First-principles data

We ran harmonic transition-state theory on rev-vdW-DF2 on the reaction CH3CH2C(O)CHCHCHCH* → CH3CH2C(O)CHCHCHC* + H* on Ru(0001) (remark: this method missed its lab check on barriers) and found that its log10 of the forward rate coefficient in s⁻¹ at 200 °C is 9.9, its log10 of the forward rate coefficient in s⁻¹ at 300 °C is 10.4, its log10 of the forward rate coefficient in s⁻¹ at 400 °C is 10.8 and its 300 °C reverse rate constant per site at unit coverages, log10(k/s⁻¹) is 6.8.
We ran harmonic transition-state theory on r2SCAN+rVV10//rev-vdW-DF2 on the loss of one I atom from adsorbed SiI<sub>2</sub>(CH<sub>3</sub>)<sub>2</sub> to the Mo(110) surface, leaving SiI(CH<sub>3</sub>)<sub>2</sub>* and I* (remark: the same calculation in rev-vdW-DF2 missed its lab check on barriers; it probably has a faster way to split; further bonds break past the saddle) and found that its log10 of the forward rate coefficient in s⁻¹ at 200 °C is 12.2, its log10 of the forward rate coefficient in s⁻¹ at 300 °C is 12.2, its log10 of the forward rate coefficient in s⁻¹ at 400 °C is 12.3, its 300 °C reverse rate constant per site at unit coverages, log10(k/s⁻¹) is 7.1 and its log10 γ at 300 °C, γ = reaction probability per gas-surface collision is 0.0.
When H atom transfer from adsorbed CH<sub>2</sub>CHC to the Si-terminated C54-TiSi<sub>2</sub>(111) surface, leaving CHCHC* is calculated with harmonic transition-state theory on optB88-vdW//rev-vdW-DF2 (remark: the same calculation in rev-vdW-DF2 missed its lab check on barriers), the log10 of the forward rate coefficient in s⁻¹ at 200 °C is 4.8, the log10 of the forward rate coefficient in s⁻¹ at 300 °C is 6.2, the log10 of the forward rate coefficient in s⁻¹ at 400 °C is 7.3 and the 300 °C reverse rate constant per site at unit coverages, log10(k/s⁻¹) is 5.5.
We ran harmonic transition-state theory on rev-vdW-DF2 on the reaction SiCl4* → SiCl3* + Cl* on Si-terminated hexagonal MoSi2(10-11) (remark: this method missed its lab check on barriers) and found that its log10 of the forward rate coefficient in s⁻¹ at 200 °C is 4.0, its log10 of the forward rate coefficient in s⁻¹ at 300 °C is 5.4, its log10 of the forward rate coefficient in s⁻¹ at 400 °C is 6.4, its 300 °C reverse rate constant per site at unit coverages, log10(k/s⁻¹) is -1.2 and its log10 γ at 300 °C, γ = reaction probability per gas-surface collision is -7.0.
We ran harmonic transition-state theory on r2SCAN+rVV10//rev-vdW-DF2 on the reaction SiH3* → SiH2* + H* on Si-terminated CoSi2(111) (remark: the same calculation in rev-vdW-DF2 missed its lab check on barriers) and found that its log10 of the forward rate coefficient in s⁻¹ at 200 °C is 11.1, its log10 of the forward rate coefficient in s⁻¹ at 300 °C is 11.3, its log10 of the forward rate coefficient in s⁻¹ at 400 °C is 11.5 and its 300 °C reverse rate constant per site at unit coverages, log10(k/s⁻¹) is 7.3.
We ran harmonic transition-state theory on optB88-vdW//rev-vdW-DF2 on the decomposition step of surface-bound cyclic CH<sub>2</sub>CH<sub>2</sub>CH<sub>2</sub>CH<sub>2</sub>CH<sub>2</sub>CH to cyclic CH<sub>2</sub>CH<sub>2</sub>CH<sub>2</sub>CH<sub>2</sub>CHCH plus adsorbed H on W(110) (remark: the same calculation in rev-vdW-DF2 missed its lab check on barriers) and found that its log10 of the forward rate coefficient in s⁻¹ at 200 °C is 10.2, its log10 of the forward rate coefficient in s⁻¹ at 300 °C is 10.7, its log10 of the forward rate coefficient in s⁻¹ at 400 °C is 11.0 and its 300 °C reverse rate constant per site at unit coverages, log10(k/s⁻¹) is 3.7.
We ran harmonic transition-state theory on optB88-vdW//rev-vdW-DF2 on the dissociation of Rh(acac)2* into Rh(acac)* and acac* on the Rh(111) surface (acac: acetylacetonate) (remark: the same calculation in rev-vdW-DF2 missed its lab check on barriers; DFT didn't follow the whole path) and found that its log10 of the forward rate coefficient in s⁻¹ at 200 °C is 2.5, its log10 of the forward rate coefficient in s⁻¹ at 300 °C is 4.5, its log10 of the forward rate coefficient in s⁻¹ at 400 °C is 6.0 and its 300 °C reverse rate constant per site at unit coverages, log10(k/s⁻¹) is 9.3.
When Si<sub>2</sub>H<sub>6</sub>* dissociation into SiH<sub>3</sub>SiH<sub>2</sub>* + H* on the Ir(111) surface at an acac coverage of 3.1 nm⁻² (1.61 nm² cell, acac: acetylacetonate) is calculated with harmonic transition-state theory on r2SCAN+rVV10//rev-vdW-DF2 (remark: the same calculation in rev-vdW-DF2 missed its lab check on clean surfaces' barriers; it may split as it lands; the layer has a lower arrangement that the search missed; the barrier may be too high, as the path starts above the reactants' lowest state; the layer rearranges into a higher form than its reference, and a lower one may exist; the search may have missed a lower arrangement of the layer; the saddle is mainly another motion than the bond's breaking), the log10 of the forward rate coefficient in s⁻¹ at 200 °C is 6.9, the log10 of the forward rate coefficient in s⁻¹ at 300 °C is 7.6 and the log10 of the forward rate coefficient in s⁻¹ at 400 °C is 8.1.
We ran harmonic transition-state theory on RPBE//rev-vdW-DF2 on the reaction cyclo[C(CH2CH3)CH2CH2CHCH]* → EtCpH* + H* on Ni-terminated δ-Ni2Si(100) (axes b < a < c) (EtCpH: 1-ethylcyclopentadiene) and found that its log10 of the forward rate coefficient in s⁻¹ at 200 °C is 10.5, its log10 of the forward rate coefficient in s⁻¹ at 300 °C is 10.8, its log10 of the forward rate coefficient in s⁻¹ at 400 °C is 11.1 and its 300 °C reverse rate constant per site at unit coverages, log10(k/s⁻¹) is 8.5.
We ran harmonic transition-state theory on optB88-vdW//rev-vdW-DF2 on the surface reaction Ti(CH3)I3(a) → TiI3(a) + CH3(a) over Al-terminated TiAl(110) (γ phase) (remark: the same calculation in rev-vdW-DF2 missed its lab check on barriers) and found that its log10 of the forward rate coefficient in s⁻¹ at 200 °C is 8.5, its log10 of the forward rate coefficient in s⁻¹ at 300 °C is 9.4, its log10 of the forward rate coefficient in s⁻¹ at 400 °C is 10.1 and its 300 °C reverse rate constant per site at unit coverages, log10(k/s⁻¹) is 9.0.
When CH<sub>3</sub>N* → CH<sub>3</sub>* + N* on Al/Ni-terminated NiAl(110) is calculated with harmonic transition-state theory on r2SCAN+rVV10//rev-vdW-DF2 (remark: the same calculation in rev-vdW-DF2 missed its lab check on barriers), the log10 of the forward rate coefficient in s⁻¹ at 200 °C is -6.6, the log10 of the forward rate coefficient in s⁻¹ at 300 °C is -3.1, the log10 of the forward rate coefficient in s⁻¹ at 400 °C is -0.6 and the 300 °C reverse rate constant per site at unit coverages, log10(k/s⁻¹) is -0.1.
When the reaction Al(CH3)F* → AlF* + CH3* on Al/Ir-terminated IrAl(110) is calculated with harmonic transition-state theory on optB88-vdW//rev-vdW-DF2 (remark: the same calculation in rev-vdW-DF2 missed its lab check on barriers), the log10 of the forward rate coefficient in s⁻¹ at 200 °C is 3.3, the log10 of the forward rate coefficient in s⁻¹ at 300 °C is 5.0, the log10 of the forward rate coefficient in s⁻¹ at 400 °C is 6.2 and the 300 °C reverse rate constant per site at unit coverages, log10(k/s⁻¹) is 5.9.
We ran harmonic transition-state theory on optB88-vdW//rev-vdW-DF2 on CCHCHCHCO* dissociation into CHCHCHC* and CO* on Ni(111) (remark: the same calculation in rev-vdW-DF2 missed its lab check on barriers) and found that its log10 of the forward rate coefficient in s⁻¹ at 200 °C is 8.5, its log10 of the forward rate coefficient in s⁻¹ at 300 °C is 9.4, its log10 of the forward rate coefficient in s⁻¹ at 400 °C is 10.0 and its 300 °C reverse rate constant per site at unit coverages, log10(k/s⁻¹) is 2.6.
When the reaction SiBrCH3* → CH3* + SiBr* on Si-terminated Mo3Si(110) is calculated with harmonic transition-state theory on r2SCAN+rVV10//rev-vdW-DF2 (remark: the same calculation in rev-vdW-DF2 missed its lab check on barriers), the log10 of the forward rate coefficient in s⁻¹ at 200 °C is -2.0, the log10 of the forward rate coefficient in s⁻¹ at 300 °C is 0.5, the log10 of the forward rate coefficient in s⁻¹ at 400 °C is 2.2 and the 300 °C reverse rate constant per site at unit coverages, log10(k/s⁻¹) is 2.2.
When the reaction cyclo[C(CH<sub>2</sub>CH<sub>3</sub>)(SiH<sub>3</sub>)CHCHCHCH]* → cyclo[C(CH<sub>2</sub>CH<sub>3</sub>)(SiH<sub>2</sub>)CHCHCHCH]* + H* on Si-terminated NiSi<sub>2</sub>(111) is calculated with harmonic transition-state theory on r2SCAN+rVV10//rev-vdW-DF2 (remark: the same calculation in rev-vdW-DF2 missed its lab check on barriers), the log10 of the forward rate coefficient in s⁻¹ at 200 °C is 2.7, the log10 of the forward rate coefficient in s⁻¹ at 300 °C is 4.8, the log10 of the forward rate coefficient in s⁻¹ at 400 °C is 6.2, the 300 °C reverse rate constant per site at unit coverages, log10(k/s⁻¹) is -3.0 and the log10 γ at 300 °C, γ = reaction probability per gas-surface collision is -5.7.
We ran harmonic transition-state theory on optB88-vdW//rev-vdW-DF2 on the reaction Al(acac)(CH3)* → Al(acac)* + CH3* on Al-terminated θ-CuAl2(001) precovered with 10.9 O per nm² (1.46 nm² cell, acac: acetylacetonate) (remark: the same calculation in rev-vdW-DF2 missed its lab check on clean surfaces' barriers; the surface itself rearranges; the layer rearranges into a lower form than its reference; the layer has a lower arrangement that the search missed; the barrier may be too high, as the path starts above the reactants' lowest state; counts from the reactant's rearranged layer; the top may be too high, as its layer is in a higher form than the reactant's; may include a further rebuilding of the surface; the path may rise further; only an estimate, as no saddle converged) and found that its log10 of the forward rate coefficient in s⁻¹ at 200 °C is -10.7, its log10 of the forward rate coefficient in s⁻¹ at 300 °C is -7.2 and its log10 of the forward rate coefficient in s⁻¹ at 400 °C is -4.7.